rev-vdW-DF2 run on otherwise H-passivated (110) surface of Si, band of the antisymmetric Si-H stretch of SiH3 bonded to Si (one mode per cell) at the reacting site before the step SiH3* → SiH* + H2(g) (at two bonded surface atoms (Si-SiH3 and Si-H)), simulation cell of 1.3 nm² (remark: not checked against measurements) finished: IR band intensity per simulation cell (electric field along the surface normal) = 0.0 km/mol
DFT-PBEsol run on β-phase Si3N4 (0001) surface with areal densities of 6.0 NH2/nm² and 6.0 NH/nm², band of the N-H stretch of weakly hydrogen-bonded NH bonded to two Si (one mode per cell) at the reacting site after the step N-MoF5* + NH3 → N-MoF4(NH2)* + HF (earlier: MoF6 binds at N-H and loses F as HF; one surface proton had also moved), simulation cell of 1.5 nm² (remark: not checked against measurements; the product may have lower forms; rough, from few k-points) finished: IR intensity per cell summed over both in-plane directions = 100 km/mol
r2SCAN+rVV10 run on amorphous SiO2 with 4.1 OH per nm², band of the bend of OH bonded to Si (mixed with the Si-O stretch of OH bonded to Si; motion of the slab's own bonds; the lower in wavenumber of 2 such; one mode per cell) at the reacting site before the step O-H* + SiMe3Cl → O-SiMe2Cl* + CH4, 1.5 nm² cell (remark: not checked against measurements; one small patch, and a learned potential made the glass; less sure, as it couples to atoms that were held) finished: IR band intensity per simulation cell (electric field along the surface normal) = 20 km/mol
rev-vdW-DF2 run on (2×1)-reconstructed Ge(100) surface with each dimer capped by one OH and one H and all OH on the same side of the row, band of the skeletal bend at Mo bonded to Cl and three O (the higher in wavenumber of 2 such; one mode per cell) at the reacting site after the step O-H* + MoO2Cl2 → O-MoO2Cl* + HCl, simulation cell of 1.3 nm² (remark: not checked against measurements; the product may have lower forms) finished: IR band intensity per simulation cell (electric field along the surface normal) = 1.3 km/mol